Calculated properties

## Cu3MnP2(01-15) surface (space group R-3m, no. 166)
r2SCAN meta-GGA results
work function: 4.88 eV

## Ti2CeLaBa2N6 (space group P21, no. 4)
r2SCAN meta-GGA results
remark: the magnetic order is undecided
max. atomic moment: 0.89 Bohr magnetons
saturation magnetization: 0.06 T
min(E_non-FM) − E_FM: -1 meV per magnetic atom

## PaLaO4 (space group R-3m, no. 166)
r2SCAN meta-GGA results
mass per unit volume: 8.49 g/cm^3
decomposition energy ΔE_d (compound minus competing phases): -140 meV per atom
crystal binding energy relative to isolated atoms: 7.57 eV per atom

## NbBiNa2O6 (space group R3, no. 146)
SCAN results
mass per unit volume: 5.48 g/cm^3

## Cu3Ni2Y (space group P6/mmm, no. 191)
r2SCAN meta-GGA results
mass per unit volume: 7.92 g/cm^3
decomposition energy ΔE_d (compound minus competing phases): -2 meV per atom
crystal binding energy relative to isolated atoms: 4.43 eV per atom
D(E_F): 0.35 per eV per atom

## RhRuMg2 (space group I4/mmm, no. 139)
r2SCAN meta-GGA results
mass per unit volume: 6.94 g/cm^3
decomposition energy ΔE_d (compound minus competing phases): 251 meV per atom
crystal binding energy relative to isolated atoms: 3.86 eV per atom
D(E_F): 0.79 per eV per atom

## ordered Mg0.25Cd0.25Zn0.5BeTe2 (space group P-4, no. 81)
a fit to the RPA's screening (on r2SCAN's bands) results
range-separation parameter: 1.17 Å⁻¹

## ordered Ga0.5Al0.5P6N11 (space group Pm, no. 6)
r2SCAN+rVV10 results
ΔH_f: -0.59 eV per atom

## In3SeS4 (space group Cm, no. 8)
RPBE results
remark: on (001)
zero-charge potential calculated with the RPBE functional: 0.77 V
EDL capacitance calculated with the RPBE functional: 8.4 μF/cm²

## ReW2Si6 (space group Fmmm, no. 69), compare: mixture
BEEF-vdW against the same mixture relaxed again results
BEEF-vdW energy relative to the mixture of competing phases: 41 meV per atom

## Ga11CuTi4 (space group I4/mmm, no. 139)
r2SCAN meta-GGA results
net magnetic moment μ: 0.00 μ_B/atom

## ilmenite SnTiO3
r2SCAN meta-GGA results
net magnetic moment μ: 0.00 μ_B/atom

## V13O14 (space group P-1)
r2SCAN meta-GGA results
ΔH_f: -2.30 eV per atom

## Zr2Be16Al (space group R3m)
r2SCAN meta-GGA results
cell volume per atom: 9.8 A^3/atom

## Mo8IrIn15O48 (space group Cmm2, no. 35)
r2SCANh results
cell volume per atom: 12.1 A^3/atom

## Sr2CaGeI2 (space group C2/m)
r2SCAN+rVV10 results
shear modulus of elasticity: 15 GPa
elastic modulus (E): 38 GPa

## TeO2 (space group P2, no. 3)
DFT (PBEsol) results
net magnetic moment μ: 0.00 μ_B/atom

## ScZr2Au2 (space group I4/mmm)
r2SCAN meta-GGA results
bulk modulus K: 121 GPa

## Ti3TaC4 (space group Pm-3m)
r2SCAN meta-GGA results
net magnetic moment μ: 0.00 μ_B/atom

## CdLiKTe2 (space group Cmc21, no. 36)
r2SCAN+rVV10 results
net magnetic moment μ: 0.00 μ_B/atom

## Ti6Sn2H (space group I4/mmm)
r2SCAN meta-GGA results
shear modulus of elasticity: 52 GPa
elastic modulus (E): 136 GPa

## CsY3F10 (space group Fm-3m)
r2SCAN+rVV10 results
bulk modulus K: 101 GPa

## Pt2Ca11Ge17O48 (space group P1, no. 1)
HSE06 hybrid DFT results
ΔH_f: -2.09 eV per atom

## AgBOS (space group P21, no. 4)
r2SCAN+rVV10 results
ΔH_f: -1.12 eV per atom

## CuPd2Er5 (space group I4/mcm, no. 140)
r2SCAN meta-GGA results
cell volume per atom: 23.5 A^3/atom

## Ca7Mn8Si17O48 (space group P1)
r2SCAN+U results
shear modulus of elasticity: 55 GPa
elastic modulus (E): 138 GPa

## Ga2Ta3C2(01-12) surface (space group P-3m1, no. 164)
r2SCAN meta-GGA results
work function: 3.92 eV

## HfZnGa2 (space group P4/mmm), (111) surface, slab: large
RPBE results
OH adsorption energy (RPBE): -1.00 eV

## ZnBi2S4 (space group Fd-3m, no. 227)
r2SCAN meta-GGA results
ΔH_f: -0.50 eV per atom

## TaTi2NaC2O2(01-18) surface (space group R-3m, no. 166)
r2SCAN meta-GGA results
work function: 2.82 eV

## AlBe2Au4Ir2(001) surface (space group I4/mmm, no. 139), slab: large
RPBE results
RPBE ΔE_ads(*H): 0.23 eV
RPBE ΔE_ads(*O): 2.64 eV
DFT-RPBE ΔΔE_ads(H − O): -2.40 eV

## BiPtBaK (space group Ama2, no. 40)
r2SCAN+rVV10 results
mass per unit volume: 7.10 g/cm^3
decomposition energy ΔE_d (compound minus competing phases): 139 meV per atom
crystal binding energy relative to isolated atoms: 3.59 eV per atom